Simulation summary

compound & symmetry & system & theory & remark & result \\
\hline
Pt2Al3 & P-3m1 & free-standing 0.52 nm thick (0001) film, 5 atomic layers, both faces Al-terminated and cut 0.97 Å above the next Pt layer, 300 K, current along [11-20] & PBEsol on rescaled r2SCAN geometries & not checked against measurements & ballistic conductance per unit width G/W 4.31 G₀/nm; Sharvin conductance per unit area 0.644 ×10¹⁵ S/m²; area-normalized ballistic conductance relative to bulk 1.33; bulk-normalized conductivity (CRTA, same τ as bulk) 1.13 \\
cubic Y2O3 & Ia-3 & Zn on Y's site, charge 0, spin 1/2, on the Y site with 6 O at a mean 2.28 Å, about C1 symmetry, nucleus: Y with 6 O at 2.22 to 2.33 Å, 2.33 Å from the atom with the most spin & HSE06 & a lower, rearranged state exists & spin-up minus spin-down electron count in the atom's Voronoi cell -0.007 electrons; local s-channel spin population (PAW-sphere projection) -0.001 electrons; p-projected spin magnetization within the atom's PAW sphere -0.005 electrons; N$_{d}$↑ − N$_{d}$↓ in the atom's PAW sphere -0.008 electrons \\
TiAl3 & I4/mmm & D022 structure, in shear on (001) along [110], other stresses relaxed & PBEsol & the same calculation in r2SCAN missed its lab check; in r2SCAN an instability sets in before the peak & theoretical strength in shear τ$_{th}$ (first local maximum of the Cauchy stress) 15.9 GPa \\
AlI3 adsorbed on Al/Sc-terminated Al3Sc(111) precovered with 4.3 N(CH3)2 per nm² & - & 1.16 nm² cell & r2SCAN+rVV10//rev-vdW-DF2 & the same calculation in rev-vdW-DF2 missed its lab check on clean surfaces; an adsorbed state may be short-lived; it binds differently on the clean surface & ΔE$_{ads}$ relative to the clean surface (positive = weaker adsorption) 1.78 eV \\
Mg-doped monoclinic Hf$_{0.5}$Zr$_{0.5}$O$_{2}$ (P21/c) with Mg on 6.25% of cation sites and charge-compensating vacancies on 3.12% of O sites & - & in-plane cell vectors of the polar phase's (001) plane scaled by 0% biaxial strain, own orientation of lowest energy, one special quasi-random Hf$_{15}$Zr$_{15}$Mg$_{2}$O$_{62}$ cell & HSE06 on r2SCAN+rVV10 geometries & not checked against measurements & HOMO energy relative to the polar Pca2_1 film, anion-aligned -0.07 eV; CBM position referenced to the CBM of the polar Pca21 film, using anion alignment -0.19 eV \\
gadolinium-doped Hf$_{0.5}$Zr$_{0.5}$O$_{2}$ in the polar Pca2_1 phase, Gd on 12.5% of cation sites with compensating V_O on 3.12% of O sites & - & (111) layer, 0% biaxial strain, one quasi-random Hf$_{14}$Zr$_{14}$Gd$_{4}$O$_{62}$ structure, lowest polarization-inversion path found with no constraint on the path, 32 formula units & r2SCAN & not checked against measurements & barrier height for polarization switching 61.1 meV per formula unit \\
the reaction WOF4* → WF4* + O* on Si-terminated tetragonal WSi2(112) precovered with 14.5 Si per nm² & - & 1.24 nm² cell & rev-vdW-DF2 & this method missed its lab check on clean surfaces' barriers; the search may have missed a lower arrangement of the layer; only an estimate, as no saddle converged; the clean surface's value is doubtful & TS energy shift, covered minus clean surface, gas-referenced -1.04 eV \\
reaction NiCp2* → Ni(Cp)* + (Cp)* on Ni/Si-terminated NiSi(111) precovered with 5.2 CH3 per nm² & - & cell cross-section 1.54 nm^2 & harmonic transition-state theory on rev-vdW-DF2 & this method missed its lab check on clean surfaces' barriers; a lower path, on which other bonds change too, may exist; DFT didn't follow the whole path; the saddle is mainly another motion than the bond's breaking; may be too fast, as any rise to the separated fragments isn't counted & log10 of the rate constant of the forward reaction in s⁻¹ at 200 °C -5.4; log10 of the rate constant of the forward reaction in s⁻¹ at 300 °C -2.2; log10 of the rate constant of the forward reaction in s⁻¹ at 400 °C 0.0; common logarithm of the reaction probability per surface collision from the gas phase at 300 °C, layer blocking not included -17.3 \\
cobalt (Co) & P6$_{3}$/mmc & step edge parallel to [0001] between (10-10) terraces, (2-1-10) vicinal slab, no reconstruction, step height 1 layer, terrace width 3.7 Å, short first interlayer spacing on the terrace, lowest-energy step-edge termination (PBEsol), minimum coordination number 7 at Co & LDA on rescaled PBEsol geometries & the same calculation in r2SCAN+rVV10 missed its lab check & step energy per repeat unit along the edge 713 meV; step formation energy β per unit length 182.0 meV/Å \\
amorphous In-Ga-Zn oxide (In:Ga:Zn = 2:3:1) & - & nearest metal to an H on metal at an O vacancy holding one H (charge -1; with two electrons trapped on metals) & r2SCAN ΔSCF & not checked against measurements; a learned potential made the glass; without the cell's charged background, about 0.2 eV higher per unit of positive charge; most sites may ionize in a larger cell; some sites aren't minima in HSE06; some sites include a lasting rearrangement of the glass; most sites are probably less stable than at charge +1 & Ga 2p XPS binding-energy shift from the element's average in the defect-free film (mean over 21 Ga-occupied sites) -0.17 eV; lowest Ga 2p chemical shift from the mean gallium binding energy in the defect-free film (21 sites where the atom is gallium) -0.70 eV; Ga 2p core-level binding energy shift relative to the Ga average in the defect-free film (maximum over 21 sites where the atom is Ga) 0.34 eV; ΔE$_{B}$(Ga 2p) averaged over the 11 sites with a first coordination shell of 3 O and 1 H, measured from the mean Ga value in the film without defects 0.02 eV; ΔE$_{B}$(Ga 2p) averaged over the 10 sites with a first coordination shell of 4 O and 1 H, measured from the mean Ga value in the film without defects -0.38 eV \\
4H-silicon carbide & - & nearest-neighbor S$_{C}$–C$_{i}$ pair, C(h) site, total magnetization 0 μ_B (q = +2) and 1 μ_B (q = +1) & HISS & it has rearranged away from the named sites; the pair isn't bound at some charges; this method missed its lab check & transition level ε(+2/+1) measured from the VBM 1.49 eV; transition level ε(+2/+1) measured down from the CBM 2.19 eV \\
gaseous Si(allyl)Me3 & - & name: (allyl)trimethylsilane & G0W0@ωB97X-D3(BJ)//ωB97X-D3(BJ) & - & binding energy of occupied level 1, counted from the highest, with levels of like energy grouped 9.1 eV; binding energy of occupied level 2, counted from the highest, with levels of like energy grouped 10.9 eV; binding energy of occupied level 3, counted from the highest, with levels of like energy grouped 11.4 eV; binding energy of occupied level 4, counted from the highest, with levels of like energy grouped 12.5 eV; binding energy of occupied level 5, counted from the highest, with levels of like energy grouped 13.2 eV; binding energy of occupied level 6, counted from the highest, with levels of like energy grouped 13.6 eV \\